Task: estimate the ωB97X-D3(BJ) result for the gas-phase abstraction Ir(acac)(CO)2 + CH3 → Ir(CH3C(O)CHC(CH2)O)(CO)2 + CH4 (acac: acetylacetonate).
Answer: reaction entropy ΔSr (298 K, 1 bar) -6.9 J/(mol K) and ΔZPE of reaction 5.0 kJ mol⁻¹

Q: What does ωB97X-D3(BJ) give for the gas-phase reaction Si(CH3)3(OCH3) + Si(OH)3(Si(OH)3) → Si(CH3)3(Si(OH)3) + Si(OH)3(OCH3) (second reactant: a molecular model of an oxygen vacancy, which is an Si-Si bond; surface modeled: silica)?
A: The reaction entropy ΔSr (298 K, 1 bar) is 18.1 J/(mol K) and the ΔZPE of reaction is 0.0 kJ mol⁻¹.

Q: What does ωB97X-D3(BJ) give for the gas-phase addition reaction of MoO₂F₂ with Si₂H₆ giving Mo(SiH₃O)₂F₂?
A: The reaction entropy ΔSr (298 K, 1 bar) is -120.4 J/(mol K) and the ΔZPE of reaction is 7.4 kJ mol⁻¹.

Task: estimate the ωB97X-D3(BJ) result for the gas-phase protolysis Al(CH3CH(CH3)O)(CH3)2 + HI → Al(CH3)2I + CH3CH(CH3)OH.
Answer: reaction entropy ΔSr (298 K, 1 bar) 18.8 J/(mol K) and ΔZPE of reaction 13.3 kJ mol⁻¹

Task: estimate the ωB97X-D3(BJ) result for the homogeneous gas reaction in which PtCl₂(CO) oxidatively adds CH₃OH to afford PtH(CH₃O)Cl₂(CO).
Answer: reaction entropy ΔSr (298 K, 1 bar) -165.0 J/(mol K) and ΔZPE of reaction -1.2 kJ mol⁻¹

Q: What does ωB97X-D3(BJ) give for the vapor-phase conversion of SiF₄ and AlH(CH₃)₂ into SiHF₃ and Al(CH₃)₂F by exchange of ligands?
A: The reaction entropy ΔSr (298 K, 1 bar) is 17.6 J/(mol K) and the ΔZPE of reaction is 4.4 kJ mol⁻¹.

Task: estimate the ωB97X-D3(BJ) result for the gas-phase ligand exchange RuF5 + Zn(C2H5)2 → Ru(C2H5)F4 + Zn(C2H5)F.
Answer: reaction entropy ΔSr (298 K, 1 bar) 16.2 J/(mol K) and ΔZPE of reaction 2.3 kJ mol⁻¹

Task: estimate the ωB97X-D3(BJ) result for the gas-phase oxidative addition WCp2 + SiH4 → WH(SiH3)Cp2.
Answer: reaction entropy ΔSr (298 K, 1 bar) -171.8 J/(mol K) and ΔZPE of reaction 15.9 kJ mol⁻¹

Task: estimate the ωB97X-D3(BJ) result for the gas-phase ligand exchange Ir(acac)(CO)2 + Al(CH3)2Cl → IrCl(CO)2 + Al(acac)(CH3)2 (acac: acetylacetonate).
Answer: reaction entropy ΔSr (298 K, 1 bar) 14.2 J/(mol K) and ΔZPE of reaction -1.3 kJ mol⁻¹

Task: estimate the ωB97X-D3(BJ) result for the formation of SiH(CH₃)₂ and HBr from SiH₂(CH₃)₂ and a free Br atom via gas-phase abstraction.
Answer: reaction entropy ΔSr (298 K, 1 bar) 34.2 J/(mol K) and ΔZPE of reaction -8.9 kJ mol⁻¹

Q: What does ωB97X-D3(BJ) give for the gas-phase protolysis IrCp(CO)2 + HCl → IrCl(CO)2 + CpH?
A: The reaction entropy ΔSr (298 K, 1 bar) is 45.2 J/(mol K) and the ΔZPE of reaction is 6.9 kJ mol⁻¹.

Task: estimate the ωB97X-D3(BJ) result for gas-phase abstraction from TiF₄ by CH₃ to form TiF₃ and CH₃F.
Answer: reaction entropy ΔSr (298 K, 1 bar) 22.2 J/(mol K) and ΔZPE of reaction 16.4 kJ mol⁻¹

Task: estimate the ωB97X-D3(BJ) result for the vapor-phase conversion of TaBr₅ and Al(C₂H₅)₃ into Ta(C₂H₅)Br₄ and Al(C₂H₅)₂Br by exchange of ligands.
Answer: reaction entropy ΔSr (298 K, 1 bar) 9.9 J/(mol K) and ΔZPE of reaction 4.0 kJ mol⁻¹

Q: What does ωB97X-D3(BJ) give for the gas-phase oxidative addition Mo(CH2CHCH2)Cp(CO) + CH3CH2I → Mo(CH2CHCH2)(C2H5)CpI(CO)?
A: The reaction entropy ΔSr (298 K, 1 bar) is -200.4 J/(mol K) and the ΔZPE of reaction is 11.0 kJ mol⁻¹.

Q: What does ωB97X-D3(BJ) give for the gas-phase protolysis Mo(CH2CHCH2)Cp(CO)2 + N2H4 → Mo(CH2CHCH2)(NH2NH)(CO)2 + CpH?
A: The reaction entropy ΔSr (298 K, 1 bar) is 24.2 J/(mol K) and the ΔZPE of reaction is -6.1 kJ mol⁻¹.

Task: estimate the ωB97X-D3(BJ) (ωB97X-V for some structures) result for the gas-phase oxidative addition Ru(PhEt) + SiH4 → RuH(PhEt)(SiH3) (PhEt: ethylbenzene).
Answer: reaction entropy ΔSr (298 K, 1 bar) -152.6 J/(mol K) and ΔZPE of reaction 9.9 kJ mol⁻¹

Q: What does ωB97X-D3(BJ) give for the gas-phase reaction HfCpCl3 + cyclo[CH2SiH2CH2SiH2] → Hf(CH2SiH2CH2SiH2Cl)CpCl2 (second reactant: a molecular model of a carbosilane ring of two Si; surface modeled: a low-k organosilicate)?
A: The reaction entropy ΔSr (298 K, 1 bar) is -174.8 J/(mol K) and the ΔZPE of reaction is 3.9 kJ mol⁻¹.

Task: estimate the ωB97X-D3(BJ) result for YCl₃ + SiH₂ → Y(SiH₂Cl)Cl₂ (insertion, gas phase) (remark: the bond is only partly broken in the product).
Answer: reaction entropy ΔSr (298 K, 1 bar) -147.6 J/(mol K) and ΔZPE of reaction 14.3 kJ mol⁻¹

Q: What does ωB97X-D3(BJ) give for the gas-phase protolysis Si(CH3)3(N(CH3)2) + CH3OH → Si(CH3)3(OCH3) + HN(CH3)2?
A: The reaction entropy ΔSr (298 K, 1 bar) is 6.4 J/(mol K) and the ΔZPE of reaction is 2.8 kJ mol⁻¹.

Q: What does ωB97X-D3(BJ) give for the gas-phase reaction SiH₂Cl₂ + CH₃OH → SiH₂ClOCH₃ + HCl?
A: The reaction entropy ΔSr (298 K, 1 bar) is -6.9 J/(mol K) and the ΔZPE of reaction is -8.9 kJ mol⁻¹.

Task: estimate the ωB97X-D3(BJ) result for the gas-phase addition Mo((CH3)3CN)2(N(CH3)2)2 + H2O → Mo((CH3)3CNH)((CH3)3CN)(N(CH3)2)2(OH).
Answer: reaction entropy ΔSr (298 K, 1 bar) -177.9 J/(mol K) and ΔZPE of reaction 17.0 kJ mol⁻¹

Task: estimate the ωB97X-D3(BJ) result for the gas-phase insertion Ga(CH3)3 + SiH2 → Ga(SiH2CH3)(CH3)2.
Answer: reaction entropy ΔSr (298 K, 1 bar) -136.9 J/(mol K) and ΔZPE of reaction 17.8 kJ mol⁻¹

Task: estimate the ωB97X-D3(BJ) result for the gas-phase oxidative addition Ir(acac)(CO)2 + HI → IrH(acac)I(CO)2 (acac: acetylacetonate) (remark: the path may end in a higher isomer of the product).
Answer: reaction entropy ΔSr (298 K, 1 bar) -152.8 J/(mol K) and ΔZPE of reaction 12.0 kJ mol⁻¹

Q: What does ωB97X-D3(BJ) give for the homogeneous gas reaction in which Ru(CH₂CHCHCH₂)(CO)₂ oxidatively adds Si₂H₆ to afford Ru(CH₂CHCHCH₂)(SiH₃)₂(CO)₂ (remark: the bond is only partly broken in the product)?
A: The reaction entropy ΔSr (298 K, 1 bar) is -192.0 J/(mol K) and the ΔZPE of reaction is 14.8 kJ mol⁻¹.

Q: What does ωB97X-D3(BJ) give for the reaction of TiCl₄ with SiHCl₃ to form Ti(SiCl₃)Cl₃ and HCl in the gas phase?
A: The reaction entropy ΔSr (298 K, 1 bar) is -8.3 J/(mol K) and the ΔZPE of reaction is -7.3 kJ mol⁻¹.

Q: What does ωB97X-D3(BJ) give for the gas-phase protolysis CoCp(CO)2 + HI → CoI(CO)2 + CpH?
A: The reaction entropy ΔSr (298 K, 1 bar) is 59.1 J/(mol K) and the ΔZPE of reaction is 2.6 kJ mol⁻¹.

Q: What does ωB97X-D3(BJ) give for the gas-phase reaction Ru(dmpd)2 + Si(OH)4 → Ru(OSi(OH)3)(dmpd) + Hdmpd (second reactant: a molecular model of a silanol, in a model with no Si-H; surface modeled: silica; Hdmpd: 2,4-dimethyl-1,3-pentadiene, dmpd: 2,4-dimethylpentadienyl) (remark: the new group bends back onto the metal, which a surface may not allow)?
A: The reaction entropy ΔSr (298 K, 1 bar) is 59.9 J/(mol K) and the ΔZPE of reaction is -3.5 kJ mol⁻¹.

Q: What does ωB97X-D3(BJ) give for the homogeneous gas reaction in which Rh(CH₂CHCH₂)(CO) oxidatively adds H₂O to afford RhH(CH₂CHCH₂)(OH)(CO)?
A: The reaction entropy ΔSr (298 K, 1 bar) is -150.0 J/(mol K) and the ΔZPE of reaction is 3.3 kJ mol⁻¹.

Task: estimate the ωB97X-D3(BJ) result for the gas-phase abstraction Ir(acac)(CO)2 + OH → Ir(CH3C(O)CHC(CH2)O)(CO)2 + H2O (acac: acetylacetonate).
Answer: reaction entropy ΔSr (298 K, 1 bar) 7.4 J/(mol K) and ΔZPE of reaction -1.2 kJ mol⁻¹

Q: What does ωB97X-D3(BJ) give for the gas-phase reaction HfCpCl3 + cyclo[OSiH2OSiH2] → Hf(OSiH2OSiH2(cyclo[CHCHCHCHCH]))Cl3 (second reactant: a molecular model of a siloxane ring of two Si; surface modeled: silica)?
A: The reaction entropy ΔSr (298 K, 1 bar) is -151.3 J/(mol K) and the ΔZPE of reaction is 0.1 kJ mol⁻¹.

Task: estimate the ωB97X-D3(BJ) result for the gas-phase reaction WCl5 + Si(OH)(NH2)3 → W(OSi(NH2)3)Cl4 + HCl (second reactant: a molecular model of a silanol on nitride; surface modeled: silicon nitride).
Answer: reaction entropy ΔSr (298 K, 1 bar) -16.5 J/(mol K) and ΔZPE of reaction -11.6 kJ mol⁻¹

Task: estimate the ωB97X-D3(BJ) result for the gas-phase reaction CuI + CH₃ → Cu + CH₃I.
Answer: reaction entropy ΔSr (298 K, 1 bar) -31.7 J/(mol K) and ΔZPE of reaction 17.4 kJ mol⁻¹